Relaxed structures from a DFT study of the reaction N-GaMe2* + NH3 + NH3 → N-GaMe(NH2)* + CH4 + NH3 (co-reactant's ligand exchange; following N-H* + GaMe3 → N-GaMe2* + CH4; the grafted Ga is bonded to one N and one NH2 of the surface) on β-Si3N4(0001) with 6.0 NH2 and 6.0 NH per nm²

They can include metastable forms, forms that only their symmetry keeps from distorting, and reference structures, such as a clean host or a free molecule. Many lattices were held, and may come from another functional. Learned potentials proposed many of the starting structures, and made any amorphous part.

A slab (2 C, 1 Ga, 50 H, 69 N and 45 Si atoms), relaxed in r2SCAN+rVV10 with the first 60 atoms held:
167
Lattice="13.1581 0 0 -6.5791 11.3953 0 0 0 27.5" pbc="T T F"
H 10.907 0.976 6
H 6.859 1.361 6
H 1.971 1.461 6
H 4.328 4.775 6
H 0.28 5.159 6
H 8.55 5.26 6
H -2.251 8.573 6
H 6.859 8.958 6
H 1.971 9.058 6
H 4.546 1.866 6.36
H -0.657 2.727 6.36
H 9.269 3.005 6.359
H -2.033 5.664 6.36
H 5.922 6.525 6.36
H 2.689 6.803 6.359
H 4.546 9.463 6.36
H -0.657 10.323 6.36
H -3.89 10.602 6.359
N 8.772 0 7.197
Si 10.487 0.212 7.197
Si 7.731 1.379 7.197
Si 1.52 2.207 7.197
N -0.203 2.392 7.197
N 4.609 2.426 7.197
N 8.752 2.779 7.197
N 2.193 3.798 7.197
Si 3.908 4.011 7.197
Si 1.152 5.177 7.197
Si 8.099 6.006 7.197
N -1.97 6.225 7.197
N 6.376 6.191 7.197
N 2.173 6.577 7.197
N -4.386 7.597 7.197
Si -2.672 7.809 7.197
Si 7.731 8.975 7.197
Si 1.52 9.804 7.197
N -0.203 9.989 7.197
N 4.609 10.023 7.197
N -4.406 10.375 7.197
N 4.386 0 8.649
N 10.985 1.02 8.649
N 1.97 1.372 8.649
N 6.783 1.406 8.649
Si 5.059 1.591 8.649
Si -1.152 2.42 8.649
Si 9.251 3.586 8.649
N -2.193 3.799 8.649
N 4.406 4.818 8.649
N 0.203 5.205 8.649
N 8.549 5.171 8.649
Si -1.52 5.389 8.649
Si 5.427 6.218 8.649
Si 2.672 7.384 8.649
N 4.386 7.597 8.649
N -2.173 8.617 8.649
N 1.97 8.969 8.649
N 6.782 9.003 8.649
Si 5.059 9.188 8.649
Si -1.152 10.017 8.649
Si -3.908 11.183 8.649
Si 10.506 0.188 10.103
Si 7.747 1.391 10.097
Si 1.505 2.213 10.095
N -0.218 2.397 10.089
N 4.62 2.416 10.087
N 8.763 2.794 10.094
N 2.194 3.802 10.126
Si 3.915 3.998 10.097
Si 1.159 5.189 10.099
Si 8.087 6.012 10.099
N -1.964 6.213 10.093
N 6.361 6.193 10.093
N 2.186 6.589 10.093
N 8.765 7.605 10.133
Si -2.671 7.799 10.101
Si 7.72 8.994 10.122
Si 1.51 9.808 10.088
N -0.213 9.985 10.089
N 4.62 9.994 10.129
N -4.404 10.39 10.088
N 2.199 11.393 10.127
N 11.001 0.995 11.549
N 1.964 1.384 11.542
N 6.803 1.423 11.548
Si 5.087 1.579 11.535
Si -1.164 2.408 11.548
Si 5.418 6.207 11.55
Si 2.683 7.395 11.546
N 1.953 8.966 11.543
Si -1.166 10.001 11.543
Si -3.896 11.212 11.529
N 4.399 -0.001 11.61
Si 9.247 3.609 11.555
N -2.191 3.802 11.643
N 4.417 4.795 11.552
N 0.22 5.233 11.556
N 8.533 5.181 11.552
Si -1.504 5.39 11.555
N -2.158 8.594 11.553
N 6.795 9.039 11.604
N 4.392 7.594 11.663
Si 5.064 9.205 11.654
N 4.564 2.422 12.917
N -0.137 2.45 12.911
N 8.75 2.747 12.941
N 6.431 6.217 12.927
N -2.009 6.256 12.94
N 2.204 6.516 12.946
N -0.162 10.035 12.93
N -4.359 10.352 12.91
Si 10.502 0.22 13.024
Si 7.727 1.386 13.013
Si 1.548 2.208 13.006
Si 3.91 3.99 13
Si 1.154 5.154 13.012
Si 8.128 6.019 13.015
Si -2.677 7.829 13.022
Si 1.528 9.856 12.95
Si 7.778 9.005 13.05
N 4.516 10.012 13.072
N 8.778 0.019 13.169
N 2.205 3.798 13.17
N -4.38 7.603 13.163
H 4.144 1.79 13.601
H 9.537 2.65 13.593
H -0.466 3.145 13.583
H -2.438 5.624 13.618
H 3.007 6.389 13.569
H 6.017 6.803 13.644
H -3.62 10.339 13.612
H -0.489 10.744 13.591
H 1.772 7.914 14.196
N 10.925 1.265 14.332
N 6.725 1.288 14.42
N 2.1 1.379 14.416
H 11.905 1.508 14.388
N 4.382 4.837 14.415
N 0.155 5.096 14.417
N 8.684 5.198 14.424
N -2.253 8.735 14.421
N 1.984 8.904 14.378
H -0.539 5.82 14.539
H 1.802 0.423 14.56
H 6.045 2.025 14.553
H 8.413 4.235 14.564
H 5.372 4.96 14.574
H -1.291 8.967 14.608
N 7.063 9.192 14.596
H 6.441 9.979 14.721
Ga 3.978 9.235 14.802
H 6.759 8.407 15.149
H 10.578 0.977 15.234
H 1.476 9.22 15.2
H 7.239 1.107 15.274
H 2.037 1.916 15.271
H 3.905 4.571 15.266
H 0.632 4.878 15.281
H 8.666 5.734 15.281
H 5.257 6.886 15.301
H -2.792 8.557 15.257
C 4.628 7.632 15.775
H 3.751 7.097 16.158
H 2.848 11.207 16.189
C 3.645 10.472 16.348
H 5.159 8.036 16.645
H 4.533 10.995 16.715
H 3.314 9.813 17.161

A slab (2 C, 1 Ga, 56 H, 71 N and 45 Si atoms), relaxed in r2SCAN+rVV10 with the first 60 atoms held:
175
Lattice="13.1581 0 0 -6.5791 11.3953 0 0 0 27.5" pbc="T T F"
H 10.907 0.976 6
H 6.859 1.361 6
H 1.971 1.461 6
H 4.328 4.775 6
H 0.28 5.159 6
H 8.55 5.26 6
H -2.251 8.573 6
H 6.859 8.958 6
H 1.971 9.058 6
H 4.546 1.866 6.36
H -0.657 2.727 6.36
H 9.269 3.005 6.359
H -2.033 5.664 6.36
H 5.922 6.525 6.36
H 2.689 6.803 6.359
H 4.546 9.463 6.36
H -0.657 10.323 6.36
H -3.89 10.602 6.359
N 8.772 0 7.197
Si 10.487 0.212 7.197
Si 7.731 1.379 7.197
Si 1.52 2.207 7.197
N -0.203 2.392 7.197
N 4.609 2.426 7.197
N 8.752 2.779 7.197
N 2.193 3.798 7.197
Si 3.908 4.011 7.197
Si 1.152 5.177 7.197
Si 8.099 6.006 7.197
N -1.97 6.225 7.197
N 6.376 6.191 7.197
N 2.173 6.577 7.197
N -4.386 7.597 7.197
Si -2.672 7.809 7.197
Si 7.731 8.975 7.197
Si 1.52 9.804 7.197
N -0.203 9.989 7.197
N 4.609 10.023 7.197
N -4.406 10.375 7.197
N 4.386 0 8.649
N 10.985 1.02 8.649
N 1.97 1.372 8.649
N 6.783 1.406 8.649
Si 5.059 1.591 8.649
Si -1.152 2.42 8.649
Si 9.251 3.586 8.649
N -2.193 3.799 8.649
N 4.406 4.818 8.649
N 0.203 5.205 8.649
N 8.549 5.171 8.649
Si -1.52 5.389 8.649
Si 5.427 6.218 8.649
Si 2.672 7.384 8.649
N 4.386 7.597 8.649
N -2.173 8.617 8.649
N 1.97 8.969 8.649
N 6.782 9.003 8.649
Si 5.059 9.188 8.649
Si -1.152 10.017 8.649
Si -3.908 11.183 8.649
N 8.769 0.002 10.123
Si 10.498 0.196 10.105
Si 7.742 1.394 10.1
Si 1.508 2.207 10.101
N -0.215 2.4 10.095
N 4.616 2.409 10.097
N 8.756 2.8 10.097
N 2.194 3.799 10.134
Si 3.916 3.997 10.099
Si 1.157 5.186 10.102
Si 8.088 6.011 10.099
N -1.957 6.214 10.097
N 6.365 6.183 10.09
N 2.179 6.585 10.085
N -4.385 7.602 10.131
Si -2.665 7.799 10.101
Si 7.725 8.989 10.111
Si 1.507 9.811 10.083
N -0.219 9.992 10.096
N 4.615 10.008 10.095
N -4.399 10.39 10.099
N 10.961 1.029 11.546
Si -1.177 2.406 11.544
Si 5.418 6.215 11.545
Si 2.69 7.403 11.523
N 1.95 8.968 11.527
N 1.964 1.38 11.557
N 6.799 1.429 11.558
Si 5.08 1.581 11.556
Si 9.249 3.609 11.556
N 4.418 4.797 11.554
N 0.223 5.233 11.569
N 8.535 5.182 11.556
Si -1.5 5.392 11.561
N 4.392 7.594 11.618
N -2.156 8.596 11.558
N 6.784 9.009 11.562
Si 5.045 9.222 11.617
Si -1.151 9.998 11.565
Si -3.91 11.194 11.562
N -2.19 3.809 11.65
N -2.184 11.387 11.662
N -0.154 2.41 12.917
N 4.564 2.443 12.942
N 6.418 6.223 12.938
N 2.219 6.522 12.925
Si 1.573 9.868 12.948
Si 10.53 0.167 13.014
Si 7.736 1.389 13.016
Si 1.535 2.208 13.016
N 8.756 2.756 12.953
Si 3.902 4.012 13.006
Si 1.168 5.17 13.025
Si 8.115 6.018 13.013
N -2.014 6.25 12.955
Si -2.688 7.826 13.015
Si 7.712 8.965 13.015
N -0.129 10.001 12.957
N 4.534 10.014 12.988
N -4.402 10.323 12.951
N 8.788 0.037 13.17
N 2.194 3.796 13.181
N -4.387 7.604 13.174
H 3.037 6.364 13.524
H 4.137 1.808 13.618
H 9.54 2.666 13.602
H -2.491 5.621 13.604
H 6.101 6.937 13.595
H -3.624 10.248 13.61
H -0.452 10.714 13.616
H -0.647 2.78 13.721
H 2.029 7.935 14.046
H 3.233 9.08 14.127
H 5.832 9.511 14.229
N 2.209 8.922 14.315
N 10.943 1.128 14.428
N 6.731 1.292 14.424
N 2.082 1.385 14.43
N 4.338 4.936 14.402
N 8.684 5.196 14.426
H -0.513 5.924 14.438
N -2.256 8.748 14.408
N 6.667 8.922 14.405
H 5.32 5.16 14.496
N 0.324 5.35 14.539
H -1.281 8.972 14.544
H 1.803 0.421 14.553
H 6.056 2.032 14.565
H 8.4 4.233 14.553
H 11.928 1.076 14.665
H 0.058 4.487 14.997
H 10.417 0.79 15.228
H 7.236 1.081 15.275
H 2.053 1.912 15.292
H 3.934 4.61 15.271
H 8.607 5.736 15.278
H -2.692 8.449 15.27
H 7.141 9.185 15.263
H 5.502 7.573 15.756
H 1.64 6.507 15.881
H -0.415 10.311 16.215
Ga 1.881 9.117 16.252
H 4.314 9.957 16.434
H 3.18 6.914 16.483
N 2.158 7.089 16.559
N 5.134 7.113 16.596
H 5.666 6.254 16.7
H -0.609 8.628 16.715
C 0.035 9.507 16.805
C 3.428 10.024 17.074
H 3.215 11.085 17.245
H 5.399 7.711 17.374
H 1.866 6.793 17.485
H 0.025 9.823 17.853
H 3.673 9.589 18.048

A slab (2 C, 1 Ga, 56 H, 71 N and 45 Si atoms), relaxed in r2SCAN+rVV10 with the first 60 atoms held:
175
Lattice="13.1581 0 0 -6.5791 11.3953 0 0 0 27.5" pbc="T T F"
H 10.907 0.976 6
H 6.859 1.361 6
H 1.971 1.461 6
H 4.328 4.775 6
H 0.28 5.159 6
H 8.55 5.26 6
H -2.251 8.573 6
H 6.859 8.958 6
H 1.971 9.058 6
H 4.546 1.866 6.36
H -0.657 2.727 6.36
H 9.269 3.005 6.359
H -2.033 5.664 6.36
H 5.922 6.525 6.36
H 2.689 6.803 6.359
H 4.546 9.463 6.36
H -0.657 10.323 6.36
H -3.89 10.602 6.359
N 8.772 0 7.197
Si 10.487 0.212 7.197
Si 7.731 1.379 7.197
Si 1.52 2.207 7.197
N -0.203 2.392 7.197
N 4.609 2.426 7.197
N 8.752 2.779 7.197
N 2.193 3.798 7.197
Si 3.908 4.011 7.197
Si 1.152 5.177 7.197
Si 8.099 6.006 7.197
N -1.97 6.225 7.197
N 6.376 6.191 7.197
N 2.173 6.577 7.197
N -4.386 7.597 7.197
Si -2.672 7.809 7.197
Si 7.731 8.975 7.197
Si 1.52 9.804 7.197
N -0.203 9.989 7.197
N 4.609 10.023 7.197
N -4.406 10.375 7.197
N 4.386 0 8.649
N 10.985 1.02 8.649
N 1.97 1.372 8.649
N 6.783 1.406 8.649
Si 5.059 1.591 8.649
Si -1.152 2.42 8.649
Si 9.251 3.586 8.649
N -2.193 3.799 8.649
N 4.406 4.818 8.649
N 0.203 5.205 8.649
N 8.549 5.171 8.649
Si -1.52 5.389 8.649
Si 5.427 6.218 8.649
Si 2.672 7.384 8.649
N 4.386 7.597 8.649
N -2.173 8.617 8.649
N 1.97 8.969 8.649
N 6.782 9.003 8.649
Si 5.059 9.188 8.649
Si -1.152 10.017 8.649
Si -3.908 11.183 8.649
N 8.771 0.001 10.124
Si 10.5 0.197 10.105
Si 7.743 1.393 10.1
Si 1.506 2.204 10.102
N -0.215 2.399 10.093
N 4.617 2.41 10.098
N 8.755 2.799 10.096
N 2.195 3.796 10.136
Si 3.916 3.997 10.099
Si 1.157 5.183 10.098
Si 8.089 6.01 10.101
N -1.962 6.215 10.094
N 6.364 6.187 10.092
N 2.181 6.581 10.082
N -4.386 7.602 10.136
Si -2.666 7.801 10.103
Si 7.726 8.989 10.11
Si 1.507 9.81 10.085
N -0.219 9.991 10.098
N 4.614 10.006 10.097
N -4.396 10.388 10.099
N 10.975 1.023 11.545
Si 5.421 6.219 11.548
Si 2.683 7.397 11.521
N 1.945 8.963 11.527
N 1.962 1.373 11.557
N 6.799 1.425 11.556
Si 5.083 1.582 11.557
Si -1.17 2.407 11.551
Si 9.249 3.606 11.557
N -2.191 3.806 11.646
N 4.419 4.802 11.556
N 0.214 5.229 11.554
N 8.532 5.181 11.559
Si -1.508 5.389 11.555
N 4.387 7.595 11.635
N -2.159 8.597 11.563
N 6.785 9.01 11.565
Si 5.047 9.222 11.615
Si -1.148 9.995 11.569
Si -3.903 11.192 11.561
N -2.179 11.388 11.665
N -0.152 2.427 12.926
N 4.568 2.446 12.944
N -2.023 6.25 12.941
N 6.421 6.225 12.941
N 2.208 6.497 12.918
N -4.389 10.318 12.948
Si 10.527 0.18 13.015
Si 7.738 1.383 13.013
Si 1.536 2.206 13.014
N 8.755 2.751 12.951
Si 3.9 4.011 13
Si 1.139 5.15 13.011
Si 8.12 6.013 13.021
Si -2.685 7.824 13.023
Si 7.719 8.966 13.016
Si 1.57 9.862 12.956
N -0.131 9.989 12.969
N 4.539 10.02 12.989
N 8.787 0.03 13.157
N 2.199 3.798 13.183
N -4.389 7.604 13.189
H 3.027 6.326 13.504
H 4.13 1.811 13.614
H 9.547 2.638 13.592
H -0.505 3.082 13.624
H -2.464 5.614 13.609
H 6.099 6.922 13.612
H -3.616 10.249 13.612
H -0.453 10.705 13.626
H 3.343 9.143 13.876
H 2.14 7.931 13.976
N 2.34 8.915 14.244
H 5.889 9.633 14.202
N 10.906 1.164 14.399
N 6.729 1.278 14.416
N 2.105 1.381 14.423
N 4.362 4.913 14.433
N 0.149 5.113 14.416
N 8.68 5.183 14.428
N -2.244 8.726 14.432
N 6.674 8.986 14.416
H 1.811 0.42 14.541
H 8.419 4.212 14.534
H 5.369 5.044 14.499
H -0.578 5.807 14.52
H 11.887 1.346 14.563
H 6.05 2.012 14.56
H -1.263 8.934 14.567
H 10.467 0.832 15.25
H 7.18 9.283 15.246
H 7.229 1.06 15.268
H 2.027 1.907 15.283
H 4.014 4.446 15.266
H 0.607 4.888 15.288
H 8.591 5.703 15.292
H -2.673 8.395 15.286
H 5.088 8.14 15.431
H 4.113 6.817 15.464
N 4.314 7.698 15.956
H 0.804 7.11 16.146
H -1.673 3.389 16.209
Ga 2.569 8.829 16.177
H -0.135 2.545 16.457
N 1.422 7.516 16.841
H 4.677 7.434 16.867
H 2.41 11.278 16.906
C -0.965 3.043 16.961
H 4.092 10.733 16.955
C 3.061 10.439 17.171
H -0.587 3.89 17.534
H 11.703 2.337 17.633
H 0.854 7.778 17.637
H 2.971 10.281 18.249

A slab (2 C, 1 Ga, 56 H, 71 N and 45 Si atoms), relaxed in r2SCAN+rVV10 with the first 60 atoms held:
175
Lattice="13.1581 0 0 -6.5791 11.3953 0 0 0 27.5" pbc="T T F"
H 10.907 0.976 6
H 6.859 1.361 6
H 1.971 1.461 6
H 4.328 4.775 6
H 0.28 5.159 6
H 8.55 5.26 6
H -2.251 8.573 6
H 6.859 8.958 6
H 1.971 9.058 6
H 4.546 1.866 6.36
H -0.657 2.727 6.36
H 9.269 3.005 6.359
H -2.033 5.664 6.36
H 5.922 6.525 6.36
H 2.689 6.803 6.359
H 4.546 9.463 6.36
H -0.657 10.323 6.36
H -3.89 10.602 6.359
N 8.772 0 7.197
Si 10.487 0.212 7.197
Si 7.731 1.379 7.197
Si 1.52 2.207 7.197
N -0.203 2.392 7.197
N 4.609 2.426 7.197
N 8.752 2.779 7.197
N 2.193 3.798 7.197
Si 3.908 4.011 7.197
Si 1.152 5.177 7.197
Si 8.099 6.006 7.197
N -1.97 6.225 7.197
N 6.376 6.191 7.197
N 2.173 6.577 7.197
N -4.386 7.597 7.197
Si -2.672 7.809 7.197
Si 7.731 8.975 7.197
Si 1.52 9.804 7.197
N -0.203 9.989 7.197
N 4.609 10.023 7.197
N -4.406 10.375 7.197
N 4.386 0 8.649
N 10.985 1.02 8.649
N 1.97 1.372 8.649
N 6.783 1.406 8.649
Si 5.059 1.591 8.649
Si -1.152 2.42 8.649
Si 9.251 3.586 8.649
N -2.193 3.799 8.649
N 4.406 4.818 8.649
N 0.203 5.205 8.649
N 8.549 5.171 8.649
Si -1.52 5.389 8.649
Si 5.427 6.218 8.649
Si 2.672 7.384 8.649
N 4.386 7.597 8.649
N -2.173 8.617 8.649
N 1.97 8.969 8.649
N 6.782 9.003 8.649
Si 5.059 9.188 8.649
Si -1.152 10.017 8.649
Si -3.908 11.183 8.649
N 8.769 0.002 10.125
Si 10.498 0.196 10.105
Si 7.741 1.394 10.1
Si 1.509 2.206 10.101
N -0.215 2.401 10.096
N 4.616 2.408 10.097
N 8.755 2.8 10.097
N 2.194 3.798 10.134
Si 3.916 3.997 10.099
Si 1.157 5.186 10.102
Si 8.088 6.011 10.099
N -1.957 6.215 10.097
N 6.365 6.183 10.09
N 2.178 6.585 10.085
N -4.385 7.601 10.133
Si -2.665 7.8 10.101
Si 7.725 8.989 10.111
Si 1.507 9.811 10.083
N -0.219 9.991 10.097
N 4.614 10.008 10.095
N -4.398 10.39 10.099
N 10.959 1.029 11.546
Si -1.178 2.406 11.543
Si 5.418 6.216 11.546
Si 2.689 7.403 11.523
N 1.949 8.968 11.527
N 1.966 1.38 11.557
N 6.799 1.429 11.558
Si 5.08 1.581 11.556
Si 9.248 3.61 11.555
N -2.192 3.809 11.649
N 4.418 4.797 11.554
N 0.222 5.232 11.569
N 8.533 5.183 11.557
Si -1.501 5.391 11.561
N 4.391 7.594 11.619
N -2.156 8.595 11.559
N 6.784 9.009 11.562
Si 5.045 9.221 11.615
Si -1.15 9.997 11.565
Si -3.909 11.194 11.563
N -2.183 11.386 11.663
N -0.156 2.407 12.916
N 4.561 2.441 12.942
N 6.418 6.225 12.938
N 2.218 6.521 12.925
Si 10.53 0.167 13.013
Si 7.736 1.389 13.016
Si 1.533 2.207 13.016
N 8.755 2.757 12.953
Si 3.9 4.011 13.004
Si 1.166 5.168 13.025
Si 8.114 6.018 13.015
N -2.015 6.25 12.954
Si -2.689 7.825 13.016
Si 7.711 8.965 13.017
Si 1.574 9.868 12.95
N -0.128 10 12.959
N 4.534 10.015 12.985
N -4.401 10.323 12.952
N 8.788 0.038 13.172
N 2.193 3.794 13.18
N -4.388 7.604 13.177
H 3.037 6.361 13.522
H 4.131 1.806 13.615
H 9.538 2.673 13.603
H -2.486 5.619 13.607
H 6.101 6.94 13.595
H -3.623 10.246 13.61
H -0.451 10.715 13.616
H -0.662 2.721 13.734
H 2.04 7.935 14.043
H 3.241 9.085 14.12
H 5.828 9.511 14.226
N 2.217 8.922 14.314
N 10.949 1.122 14.431
N 6.727 1.294 14.421
N 2.072 1.383 14.432
N 4.337 4.936 14.4
N 8.68 5.194 14.429
H -0.498 5.946 14.436
N -2.254 8.744 14.41
N 6.664 8.924 14.405
H 5.319 5.162 14.489
N 0.324 5.352 14.539
H -1.28 8.974 14.543
H 1.798 0.418 14.552
H 6.047 2.031 14.553
H 8.388 4.234 14.556
H 11.927 1.031 14.687
H 0.026 4.488 14.978
H 10.398 0.801 15.221
H 7.229 1.093 15.277
H 2.044 1.91 15.294
H 3.936 4.606 15.268
H 8.598 5.735 15.28
H -2.685 8.443 15.274
H 7.135 9.19 15.263
H 5.499 7.56 15.763
H 1.641 6.493 15.87
H -0.395 10.302 16.191
Ga 1.894 9.104 16.254
H 4.332 9.923 16.437
H 3.182 6.895 16.476
N 2.161 7.074 16.55
N 5.141 7.085 16.599
H 5.663 6.217 16.669
H -0.598 8.629 16.723
C 0.049 9.508 16.798
C 3.449 9.994 17.079
H 3.246 11.055 17.258
H 5.429 7.66 17.386
H 1.867 6.775 17.475
H 0.036 9.845 17.84
H 3.69 9.55 18.05

A slab (2 C, 1 Ga, 56 H, 71 N and 45 Si atoms), relaxed in r2SCAN+rVV10 with the first 60 atoms held:
175
Lattice="13.1581 0 0 -6.5791 11.3953 0 0 0 27.5" pbc="T T F"
H 10.907 0.976 6
H 6.859 1.361 6
H 1.971 1.461 6
H 4.328 4.775 6
H 0.28 5.159 6
H 8.55 5.26 6
H -2.251 8.573 6
H 6.859 8.958 6
H 1.971 9.058 6
H 4.546 1.866 6.36
H -0.657 2.727 6.36
H 9.269 3.005 6.359
H -2.033 5.664 6.36
H 5.922 6.525 6.36
H 2.689 6.803 6.359
H 4.546 9.463 6.36
H -0.657 10.323 6.36
H -3.89 10.602 6.359
N 8.772 0 7.197
Si 10.487 0.212 7.197
Si 7.731 1.379 7.197
Si 1.52 2.207 7.197
N -0.203 2.392 7.197
N 4.609 2.426 7.197
N 8.752 2.779 7.197
N 2.193 3.798 7.197
Si 3.908 4.011 7.197
Si 1.152 5.177 7.197
Si 8.099 6.006 7.197
N -1.97 6.225 7.197
N 6.376 6.191 7.197
N 2.173 6.577 7.197
N -4.386 7.597 7.197
Si -2.672 7.809 7.197
Si 7.731 8.975 7.197
Si 1.52 9.804 7.197
N -0.203 9.989 7.197
N 4.609 10.023 7.197
N -4.406 10.375 7.197
N 4.386 0 8.649
N 10.985 1.02 8.649
N 1.97 1.372 8.649
N 6.783 1.406 8.649
Si 5.059 1.591 8.649
Si -1.152 2.42 8.649
Si 9.251 3.586 8.649
N -2.193 3.799 8.649
N 4.406 4.818 8.649
N 0.203 5.205 8.649
N 8.549 5.171 8.649
Si -1.52 5.389 8.649
Si 5.427 6.218 8.649
Si 2.672 7.384 8.649
N 4.386 7.597 8.649
N -2.173 8.617 8.649
N 1.97 8.969 8.649
N 6.782 9.003 8.649
Si 5.059 9.188 8.649
Si -1.152 10.017 8.649
Si -3.908 11.183 8.649
N 8.774 0.001 10.127
Si 10.503 0.196 10.113
Si 7.744 1.39 10.097
Si 1.502 2.204 10.102
N -0.222 2.393 10.099
N 4.618 2.411 10.095
N 8.758 2.798 10.095
N 2.193 3.795 10.133
Si 3.914 3.996 10.098
Si 1.158 5.185 10.099
Si 8.09 6.016 10.096
N -1.961 6.214 10.095
N 6.366 6.185 10.089
N 2.177 6.585 10.087
N -4.385 7.605 10.131
Si -2.665 7.801 10.102
Si 7.726 8.992 10.11
Si 1.51 9.81 10.086
N -0.216 9.992 10.095
N 4.616 10.005 10.097
N -4.396 10.39 10.097
Si 9.25 3.617 11.544
Si 5.416 6.215 11.542
Si 2.68 7.398 11.534
N 1.943 8.966 11.534
N 10.97 1.013 11.569
N 1.956 1.373 11.557
N 6.804 1.427 11.553
Si 5.085 1.586 11.553
Si -1.175 2.398 11.561
N 4.416 4.799 11.553
N 0.217 5.226 11.557
N 8.54 5.192 11.553
Si -1.504 5.389 11.555
N 4.386 7.587 11.617
N -2.151 8.596 11.56
N 6.787 9.011 11.564
Si 5.044 9.211 11.614
Si -1.148 10 11.561
Si -3.899 11.197 11.555
N -2.191 3.804 11.654
N -2.176 11.392 11.652
N -0.159 2.426 12.942
N 4.56 2.445 12.935
N 8.727 2.772 12.934
N 6.421 6.229 12.932
N -2.014 6.25 12.942
N 2.202 6.513 12.935
N -4.37 10.319 12.941
Si 10.523 0.137 13.037
Si 7.732 1.389 13.015
Si 1.535 2.208 13.015
Si 3.898 4.014 13.002
Si 1.145 5.157 13.014
Si 8.118 6.025 13.011
Si -2.676 7.825 13.019
Si 7.731 8.975 13.011
Si 1.564 9.865 12.957
N -0.136 10.006 12.96
N 4.521 9.984 12.989
N 8.782 0.037 13.173
N 2.195 3.799 13.179
N -4.377 7.607 13.177
H 3.009 6.368 13.548
H 4.127 1.81 13.609
H -0.486 3.112 13.624
H -2.428 5.615 13.623
H 6.08 6.907 13.613
H -3.593 10.246 13.6
H -0.461 10.726 13.611
H 9.403 2.889 13.678
H 1.976 7.94 14.127
H 3.208 9.047 14.131
H 5.839 9.524 14.179
N 2.182 8.93 14.34
N 6.725 1.325 14.406
N 2.104 1.376 14.42
N 4.353 4.913 14.423
N 0.148 5.108 14.426
N 8.644 5.194 14.444
N -2.231 8.725 14.428
N 6.709 9.002 14.41
H 1.825 0.408 14.512
H 11.988 1.155 14.54
H 6.03 2.045 14.543
H 5.348 5.095 14.502
H -0.521 5.86 14.529
N 11.015 0.857 14.559
H 8.202 4.302 14.624
H -1.252 8.944 14.553
H 10.468 1.636 14.909
H 7.171 9.428 15.208
H 7.149 1.015 15.267
H 1.982 1.884 15.287
H 4.003 4.474 15.269
H 0.67 4.971 15.283
H 8.585 5.786 15.265
H -2.656 8.401 15.286
H 5.93 7.722 15.738
H 4.069 10.66 15.866
H 4.635 6.768 16.039
Ga 1.924 9.202 16.293
H -0.246 10.641 16.29
H 2.339 6.655 16.38
N 5.27 7.435 16.472
H 4.441 9.155 16.595
N 3.791 9.97 16.591
C 0.639 10.553 16.926
H 7.673 0.15 17.017
C 1.859 7.378 17.047
H 5.782 6.933 17.19
H 0.819 7.064 17.188
H 3.876 10.436 17.489
H 0.297 10.264 17.925
H 2.357 7.32 18.02
